Computed values

ZnTe (P6422), (11-20) surface, 7.1 Å film by r2SCAN => γ_surf 0.36 J/m^2 [measured: ZnTe (F-43m): surface energy = 0.56 J/m² ((110) face, fracture energy, fracture experiments)]
ordered CdS₀.₆Se₀.₂Te₀.₂ (Imm2) by HISS => calculated E_gap 1.69 eV
Co₇Nb (Fm3̄m), neutral Co on the Nb site (Co_Nb), 32-atom host supercell, Nb-rich regime by PBEsol => defect formation enthalpy ΔH_f 0.19 eV
MgCd4S5 (I-4m2), (100) surface, 6.2 Å film by HSE06 => E_vac − E_VBM 6.44 eV
(100) Ge₄Hf₂Ti₃ surface (P2₁/c), thickness t = 12.9 Å by PBEsol => density of electronic states g(E) within roughly 0.2 eV on either side of the Fermi level 0.738 states/eV per atom
As₂In₃P (Cmc2₁) by GFN1-xTB (tight binding) => isotropic aggregate V_P 3.909 km/s, shear sound speed (polycrystalline) 1.806 km/s, θ_D^el 200.6 K
NiV2O6 (Amm2), Ti substituting for V (7-fold site), 1 in 8 by HSE06 => calculated largest gap near E_F 1.654 eV, calculated energy gap between occupied and unoccupied states 0.084 eV, net magnetic moment of the simulation cell (spin only) 6.999 μB, largest single-site spin moment (m_max) 1.704 μB
(100) MgPb₂SSe₂ surface (Imm2), thickness t = 8.1 Å by PET-MAD-S 1.6 (machine-learned potential) => γ_surf 0.44 J/m^2
(100) Al₂AuGaLa surface (Imm2), thickness t = 6.5 Å by SCAN+rVV10 => electron work function 3.97 eV
B₂Co₃Zr (P6/mmm) by r2SCAN+SOC => density of electronic states g(E) within roughly 0.4 eV on either side of the Fermi level 0.487 states/eV per atom
IrMoO₅ (Amm2), Ta-for-Ir substitution (Ta_Ir), 1-in-4 replacement by HSE06 (remark: doubtful: the cells may differ in a second way, such as a distortion that only some of them made, so their differences needn't come from the stated change) => density of electronic states g(E) within roughly 0.4 eV on either side of the Fermi level 0.177 states/eV per atom
GeO (Pca2₁) by rVV10 => V/N 16.9 Å3/atom